The band of the O-H stretch of hydrogen-bonded OH bonded to Si (one mode per cell) at the reacting site before the step O-Hf(OMe)3* → O-HfH(OMe)2* + H2C=O (earlier: Hf(OMe)4 monomer binds at O-H and loses OMe as MeOH) on hydroxylated α-cristobalite SiO$_{2}$(101) (single silanols, 4.9 OH/nm²) (cell area 1.6 nm²) was studied in PBEsol, where its average interatomic distance in the bonds that stretch equals 0.996 Å.